First-principles data

ωB97M-V//ωB97X-D3(BJ) gives gaseous MgH(iPr) (name: hydrido(isopropyl)magnesium) (remark: not checked against measurements) a VIE of 8.22 eV, an adiabatic ionisation potential (AIP) of 7.55 eV, an adiabatic electron affinity of 0.07 eV and an anion vertical electron detachment energy (VEDE) of 0.51 eV.
CCSD(T)//ωB97X-D3(BJ) predicts that gaseous InH3(NH3) (name: amminetrihydridoindium) (remark: not checked against measurements) has a VIE of 9.66 eV, a first adiabatic ionization energy (cation fragmented but still loosely held together) of 8.00 eV, an adiabatic electron affinity (AEA) with the anion as a loose complex of fragments of 0.04 eV and a VDE of the anionic complex of weakly interacting fragments of 1.40 eV.
B2GP-PLYP-D3(BJ)//ωB97X-D3(BJ) gives gaseous MoCl(CO)4 (name: tetracarbonylchloromolybdenum) (remark: not checked against measurements) a VIE of 8.56 eV, an electron affinity at the fixed neutral geometry of 3.31 eV, an adiabatic electron affinity of 3.71 eV and an anion vertical electron detachment energy (VEDE) of 4.05 eV.
PBE0-D3(BJ)//ωB97X-D3(BJ) gives gaseous CH2I (name: iodomethyl radical) (remark: not checked against measurements) a VIE of 8.50 eV, an electron affinity at the fixed neutral geometry of 0.35 eV, an adiabatic electron affinity of 0.97 eV and an anion vertical electron detachment energy (VEDE) of 1.79 eV.
CCSD(T)//ωB97X-D3(BJ) predicts that gaseous SnS (name: tin monosulfide) (remark: not checked against measurements) has a VIE of 9.56 eV, an adiabatic ionisation potential (AIP) of 9.24 eV, an electron affinity at the fixed neutral geometry of 0.77 eV, an adiabatic electron affinity of 0.93 eV and an anion vertical electron detachment energy (VEDE) of 0.94 eV.
CCSD(T)//ωB97X-D3(BJ) gives gaseous SnMe3Br (name: bromotrimethyltin) (remark: not checked against measurements) a VIE of 9.70 eV, an adiabatic ionisation potential (AIP) of 9.15 eV, an adiabatic electron affinity of 0.29 eV and an anion vertical electron detachment energy (VEDE) of 1.92 eV.
ωB97M-V//ωB97X-D3(BJ) gives gaseous CHBrI2 (name: bromodiiodomethane) a VIE of 9.36 eV.
r2SCAN-D4//ωB97X-D3(BJ) gives gaseous N2H4 (name: hydrazine) (remark: this method's mean absolute error is over its lab check's limit) a VIE of 9.84 eV.
PBE0-D3(BJ)//ωB97X-D3(BJ) predicts that gaseous InFI (name: fluoroiodoindium) (remark: not checked against measurements) has a VIE of 8.85 eV, an adiabatic ionisation potential (AIP) of 8.06 eV and an adiabatic electron affinity of 3.14 eV.
PBE0-D3(BJ)//ωB97X-D3(BJ) predicts that gaseous TeH(OSiMe3) (name: hydrido(trimethylsiloxo)tellurium) (remark: not checked against measurements) has a VIE of 8.25 eV, an adiabatic ionisation potential (AIP) of 7.89 eV, an adiabatic electron affinity of 1.09 eV and an anion vertical electron detachment energy (VEDE) of 2.36 eV.
PBE0-D3(BJ)//ωB97X-D3(BJ) gives gaseous IrCp(CO)(NH3) (name: ammine(carbonyl)(cyclopentadienyl)iridium) (remark: not checked against measurements) a VIE of 6.17 eV, an adiabatic ionisation potential (AIP) of 6.02 eV, an adiabatic electron affinity (AEA) with the anion as a loose complex of fragments of 0.37 eV and a VDE of the anionic complex of weakly interacting fragments of 1.95 eV.
PBE0-D3(BJ)//ωB97X-D3(BJ) gives gaseous ZnMe(OiPr) (name: isopropoxo(methyl)zinc) (remark: not checked against measurements) a VIE of 9.05 eV and an adiabatic ionisation potential (AIP) of 8.65 eV.